RPBE on rescaled r²SCAN geometries gives an isolated [100] nanowire with a diameter of 0.57 nm, made of OsSi (space group Pm-3m, #221) (6 atoms per unit cell, composition Os3Si3) (remark: not checked against measurements) an excess energy over the bulk crystal (0 K) of 1.315 eV/atom and an excess energy per nominal surface area (0 K) of 2.33 J/m².
PBEsol on rescaled r²SCAN geometries predicts that an isolated 2.84 nm thick (10-10) slab of Al3Ni2 (space group P-3m1, #164) (atomic layers: 25, termination: Al on both faces) (remark: not checked against measurements) has an excess energy over the bulk crystal (0 K, surplus atoms referred to Al metal) of 0.096 eV/atom and an excess energy per nominal surface area (0 K, surplus atoms referred to Al metal) of 1.62 J/m².
RPBE on rescaled r²SCAN geometries gives a free-standing 1.47 nm thick (0001) film of Ta2N (space group P-3m1) (9 atomic layers, both faces Ta-terminated and cut 1.26 Å above the next N layer) (remark: not checked against measurements) an excess energy over the bulk crystal (0 K) of 0.321 eV/atom and an excess energy per nominal surface area (0 K) of 2.78 J/m².
PBEsol on rescaled r²SCAN geometries predicts that an isolated 1.23 nm thick (001) slab of PdSi (space group Pnma, #62) (16-atomic-layer slab, Si-terminated on both sides, unrelaxed spacing of 0.73 Å to the subsurface Pd layer) (remark: not checked against measurements) has an excess energy over the bulk crystal (0 K) of 0.270 eV/atom and an excess energy per nominal surface area (0 K) of 1.81 J/m².
r²SCAN predicts that an isolated [001] nanowire with a diameter of 0.94 nm, made of HfAl3 (space group I4/mmm, #139) (D0_22, 36-atom repeat unit (Al27Hf9)) (remark: not checked against measurements; partly reconstructed from the ideal cut; a lower structure may have been missed) has an excess energy over the bulk crystal (0 K) of 0.859 eV/atom and an excess energy per nominal surface area (0 K) of 1.90 J/m².
r²SCAN predicts that an isolated 0.63 nm thick (01-12) slab of Al3Pt2 (space group P-3m1, #164) (9-atomic-layer-thick film) (remark: not checked against measurements) has an excess energy over the bulk crystal (0 K) of 0.506 eV/atom and an excess energy per nominal surface area (0 K) of 1.61 J/m².
r²SCAN gives an isolated 2 nm thick (101) slab of ZrAl3 (space group I4/mmm, #139) (D023, 41 atomic planes, Al on top and bottom, termination cut 0.49 Å over the next Al layer) (remark: not checked against measurements) an excess energy over the bulk crystal (0 K, surplus atoms referred to Al metal) of 0.206 eV/atom and an excess energy per nominal surface area (0 K, surplus atoms referred to Al metal) of 1.91 J/m².
r²SCAN gives an isolated [110] nanowire with a diameter of 2.3 nm, made of Au (space group Fm-3m, #225) (69 atoms per period) (remark: not checked against measurements) an excess energy over the bulk crystal (0 K) of 0.187 eV/atom and an excess energy per nominal surface area (0 K) of 0.98 J/m².
GGA-PBEsol predicts that a free-standing 3 nm thick (111) film of Co (space group Fm-3m) (15 atomic layers) (remark: not checked against measurements) has an excess energy over the bulk crystal (0 K) of 0.106 eV/atom and an excess energy per nominal surface area (0 K) of 2.46 J/m².
r²SCAN gives an isolated 0.39 nm thick (010) slab of AlCu3 (space group Pmmn, #59) (a shorter than b, 3 atomic layers, Al/Cu-terminated on both faces) (remark: not checked against measurements) an excess energy over the bulk crystal (0 K, surplus atoms referred to Al metal) of 0.599 eV/atom and an excess energy per nominal surface area (0 K, surplus atoms referred to Al metal) of 1.54 J/m².
RPBE on rescaled r²SCAN geometries gives a free-standing 0.58 nm diameter [10-10] nanowire of TaSi2 (space group P6222) (15 atoms per repeat, as Ta5Si10) (remark: not checked against measurements; partly reconstructed from the ideal cut) an excess energy over the bulk crystal (0 K) of 1.155 eV/atom and an excess energy per nominal surface area (0 K) of 1.81 J/m².
RPBE on rescaled r²SCAN geometries predicts that an isolated 1.18 nm thick (110) slab of HfSi2 (space group Cmcm, #63) (20 atomic planes thick, silicon outermost on each side, initially 0.38 Å from the silicon plane beneath) (remark: not checked against measurements) has an excess energy over the bulk crystal (0 K, surplus atoms referred to diamond Si) of 0.243 eV/atom and an excess energy per nominal surface area (0 K, surplus atoms referred to diamond Si) of 1.40 J/m².
PBEsol on rescaled r²SCAN geometries predicts that an isolated 0.71 nm thick (001) slab of Al3Ru2 (space group I4/mmm, #139) (5-atomic-layer slab, Al-terminated on both sides, unrelaxed spacing of 1.26 Å to the subsurface Ru layer) (remark: not checked against measurements) has an excess energy over the bulk crystal (0 K) of 0.356 eV/atom and an excess energy per nominal surface area (0 K) of 1.51 J/m².
r²SCAN gives a free-standing 1.05 nm diameter [10-10] nanowire of Re (space group P63/mmc) (28 atoms per repeat) (remark: not checked against measurements; magnetic here, unlike the bulk, perhaps spuriously) an excess energy over the bulk crystal (0 K) of 1.238 eV/atom and an excess energy per nominal surface area (0 K) of 3.53 J/m².
GGA-PBEsol predicts that an isolated [111] nanowire with a diameter of 0.56 nm, made of Ni (space group Fm-3m, #225) (14 atoms per period) (remark: not checked against measurements) has an excess energy over the bulk crystal (0 K) of 1.378 eV/atom and an excess energy per nominal surface area (0 K) of 2.96 J/m².
RPBE on rescaled r²SCAN geometries gives an isolated [2-1-10] nanowire with a diameter of 1.6 nm, made of IrAl3 (space group P6_3/mmc, #194) (56 atoms per unit cell, composition Al42Ir14) (remark: not checked against measurements; partly reconstructed from the ideal cut) an excess energy over the bulk crystal (0 K) of 0.320 eV/atom and an excess energy per nominal surface area (0 K) of 1.31 J/m².
r²SCAN predicts that a free-standing 1.88 nm thick (001) film of IrSi (space group Pnma) (24 atomic layers, both faces Si-terminated and cut 0.89 Å above the next Ir layer) (remark: not checked against measurements) has an excess energy over the bulk crystal (0 K) of 0.224 eV/atom and an excess energy per nominal surface area (0 K) of 2.38 J/m².
RPBE on rescaled r²SCAN geometries gives an isolated [110] nanowire with a diameter of 0.99 nm, made of AlOs (space group Pm-3m, #221) (24 atoms per unit cell, composition Al12Os12) (remark: not checked against measurements; partly reconstructed from the ideal cut) an excess energy over the bulk crystal (0 K) of 0.801 eV/atom and an excess energy per nominal surface area (0 K) of 2.29 J/m².
RPBE on rescaled r²SCAN geometries gives an isolated 0.79 nm thick (100) slab of Al2Pt (space group Fm-3m, #225) (atomic layers: 5, termination: Al on both faces) (remark: not checked against measurements) an excess energy over the bulk crystal (0 K, surplus atoms referred to Al metal) of 0.338 eV/atom and an excess energy per nominal surface area (0 K, surplus atoms referred to Al metal) of 1.21 J/m².
PBEsol on rescaled r²SCAN geometries predicts that a free-standing 2.41 nm diameter [111] nanowire of Al (space group Fm-3m) (199 atoms per repeat) (remark: not checked against measurements) has an excess energy over the bulk crystal (0 K) of 0.195 eV/atom and an excess energy per nominal surface area (0 K) of 1.17 J/m².
PBEsol on rescaled r²SCAN geometries gives an isolated [100] nanowire with a diameter of 0.62 nm, made of HfN (space group Fm-3m, #225) (12 atoms per unit cell, composition Hf6N6) (remark: not checked against measurements) an excess energy over the bulk crystal (0 K) of 1.031 eV/atom and an excess energy per nominal surface area (0 K) of 2.27 J/m².
r²SCAN gives an isolated 1.14 nm thick (111) slab of TaN (space group Fm-3m, #225) (atomic layers: 9, termination: Ta on both faces) (remark: not checked against measurements) an excess energy over the bulk crystal (0 K, surplus atoms referred to Ta metal) of 0.287 eV/atom and an excess energy per nominal surface area (0 K, surplus atoms referred to Ta metal) of 2.47 J/m².
RPBE on rescaled r²SCAN geometries predicts that an isolated [10-10] nanowire with a diameter of 0.48 nm, made of Al3Cu2 (space group P-3m1, #164) (9 atoms per unit cell, composition Al5Cu4) (remark: not checked against measurements; partly reconstructed from the ideal cut) has an excess energy over the bulk crystal (0 K, surplus atoms referred to Cu metal) of 0.889 eV/atom and an excess energy per nominal surface area (0 K, surplus atoms referred to Cu metal) of 1.14 J/m².
r²SCAN predicts that a free-standing 0.92 nm thick (010) film of Ni2Si (space group Pnma) (5 atomic layers) (remark: not checked against measurements) has an excess energy over the bulk crystal (0 K) of 0.316 eV/atom and an excess energy per nominal surface area (0 K) of 2.19 J/m².